Calculations on In2AlGaP2Sb2 in Cm (-2.4% biaxial strain in the (010) plane, other dimensions held) with HSE yield a ⟨d_NN⟩ of 2.465 Å, a shortest center-to-vertex distance in the Sb coordination polyhedron of 2.595 Å and a longest Sb–neighbour distance in the first coordination sphere of 2.776 Å.

Calculations on WPtCu in P4/nmm (+2% biaxial strain parallel to (110), zero out-of-plane strain) with r²SCAN yield a ⟨d_NN⟩ of 2.661 Å, a shortest center-to-vertex distance in the W coordination polyhedron of 2.735 Å and a longest W–neighbour distance in the first coordination sphere of 2.962 Å.

With r²SCAN, we obtain for K2NiF4-type Sr2TiO4 (sheared by +1.5% between the [001] and [110] axes) a ⟨d_NN⟩ of 2.113 Å, a shortest center-to-vertex distance in the Ti coordination polyhedron of 1.947 Å and a longest Ti–neighbour distance in the first coordination sphere of 1.991 Å.

With r²SCAN, we obtain for TaZr3C4 in Pm-3m (with the lattice vectors of TaTi3C4) a ⟨d_NN⟩ of 2.183 Å and an average of the 6 shortest interatomic distances from the Zr site of 2.183 Å.

With GGA-PBEsol, we obtain for ordered Cd0.5Zn0.5S in R3m (sheared by +4.5% between the [0001] and [11-20] axes) a ⟨d_NN⟩ of 2.384 Å, a shortest center-to-vertex distance in the S coordination polyhedron of 2.311 Å and a longest S–neighbour distance in the first coordination sphere of 2.511 Å.

With r²SCAN+D3(BJ), we obtain for Te2Se in R3m (-3% biaxial strain in the (0001) plane, other dimensions held) a ⟨d_NN⟩ of 2.870 Å, a shortest center-to-vertex distance in the Te coordination polyhedron of 2.817 Å and a longest Te–neighbour distance in the first coordination sphere of 2.976 Å.

Calculations on La2NiSi in R3m (with the lattice vectors of La2NiGa) with r²SCAN yield a ⟨d_NN⟩ of 2.790 Å and an average of the 3 shortest interatomic distances from the Si site of 2.566 Å.

Calculations on SiC in Imm2 (+2.25% biaxial strain parallel to (010), zero out-of-plane strain) with GGA-PBEsol yield a ⟨d_NN⟩ of 1.772 Å, a shortest center-to-vertex distance in the Si coordination polyhedron of 1.937 Å and a longest Si–neighbour distance in the first coordination sphere of 1.964 Å.

With r²SCAN, we obtain for TiIrAs in F-43m (with the lattice vectors of TiCoAs) a ⟨d_NN⟩ of 2.411 Å and an average of the 8 shortest interatomic distances from the Ir site of 2.411 Å.

With r²SCAN, we obtain for Lu4PAsBiSb in P2/m (with the lattice vectors of Sc4PAsBiSb) a ⟨d_NN⟩ of 2.773 Å and an average of the 6 shortest interatomic distances from the Lu site of 2.836 Å.

Calculations on Ni2Sn3 in P-3m1 (on the lattice of Ni2In3) with r²SCAN yield a ⟨d_NN⟩ of 2.616 Å and a mean first-shell distance at the Sn site of 2.846 Å.

Calculations on Ga2BiAsO8 in Cmmm (with the lattice vectors of Ga2BiSbO8) with r²SCAN yield a ⟨d_NN⟩ of 1.943 Å and an average of the 6 shortest interatomic distances from the As site of 1.885 Å.

Calculations on C54 RuAl2 (under uniaxial strain of +1.5% in the [010] direction, other dimensions fixed) with HSE yield a ⟨d_NN⟩ of 2.562 Å, a shortest center-to-vertex distance in the Al coordination polyhedron of 2.562 Å and a longest Al–neighbour distance in the first coordination sphere of 2.772 Å.

Calculations on MgPtPdSn in F-43m (with the lattice vectors of MgPtPdAl) with r²SCAN yield a ⟨d_NN⟩ of 2.679 Å and an average of the 8 shortest interatomic distances from the Sn site of 2.679 Å.

Calculations on NiSn in P63/mmc (on the lattice of IrSn) with r²SCAN yield a ⟨d_NN⟩ of 2.700 Å and an average of the 8 shortest interatomic distances from the Ni site of 2.729 Å.

Calculations on Ti3S2Se4 in P3m1 (+1% biaxial strain parallel to (0001), zero out-of-plane strain) with r²SCAN+D3(BJ) yield a ⟨d_NN⟩ of 2.494 Å, a shortest center-to-vertex distance in the Se coordination polyhedron of 2.543 Å and a longest Se–neighbour distance in the first coordination sphere of 2.569 Å.

With HSE, we obtain for CdZn5S4Se2 in P3m1 (sheared by +2.25% between the [11-20] and [1-100] axes) a ⟨d_NN⟩ of 2.389 Å, a shortest center-to-vertex distance in the Cd coordination polyhedron of 2.529 Å and a longest Cd–neighbour distance in the first coordination sphere of 2.576 Å.

With r²SCAN, we obtain for c-BAs (sheared by +2.25% between the [110] and [001] axes) a ⟨d_NN⟩ of 2.058 Å, a shortest center-to-vertex distance in the As coordination polyhedron of 2.058 Å and a longest As–neighbour distance in the first coordination sphere of 2.088 Å.

With r²SCAN, we obtain for D022 VNi3 (sheared by +2.25% between the [100] and [001] axes) a ⟨d_NN⟩ of 2.466 Å, a shortest center-to-vertex distance in the Ni coordination polyhedron of 2.465 Å and a longest Ni–neighbour distance in the first coordination sphere of 2.523 Å.

Calculations on La3YAs4 in Cmmm (with the lattice vectors of La3YSb4) with r²SCAN yield a ⟨d_NN⟩ of 3.214 Å and an average of the 6 shortest interatomic distances from the As site of 3.239 Å.

Calculations on MgIrAgAl in F-43m (with the lattice vectors of MgIrRhAl) with r²SCAN yield a ⟨d_NN⟩ of 2.620 Å and an average of the 8 shortest interatomic distances from the Ag site of 2.620 Å.

With r²SCAN, we obtain for Al2NP in P3m1 (+1% biaxial strain parallel to (0001), zero out-of-plane strain) a ⟨d_NN⟩ of 2.047 Å, a shortest center-to-vertex distance in the Al coordination polyhedron of 1.867 Å and a longest Al–neighbour distance in the first coordination sphere of 2.373 Å.

Calculations on NaCa3Zn2 in P4mm (with the lattice vectors of SrCa3Zn2) with GGA-PBEsol yield a ⟨d_NN⟩ of 3.160 Å and an average of the 13 shortest interatomic distances from the Na site of 3.666 Å.

With r²SCAN, we obtain for Ta3PtN in Pm-3m (with the lattice vectors of V3PtN) a ⟨d_NN⟩ of 2.117 Å and an average of the 2 shortest interatomic distances from the Ta site of 1.955 Å.